WC gives a (110)-oriented surface of Al3Ni2Nb in P4/mmm (8.1 Å slab) a surface formation energy of 2.04 J m-2. HSE06 predicts that a (10-10)-oriented surface of RhKTe2 in P-3m1 (14.1 Å slab) (remark: doubtful: it includes the strain energy of another functional's geometry) has a surface formation energy of 0.40 J m-2. WC gives a (10-10)-oriented surface of In3AgAu2Ca3 in P-62m (20.5 Å slab) a calculated VBM–CBM gap of 0.00 eV. HSE06 gives a (100)-oriented slab of Ga2Nb2Ti (~14 Å thick, indexed on the ordered crystal's axes, outermost Ga replaced by Al) (remark: doubtful) an E_vac − EF of 4.04 eV.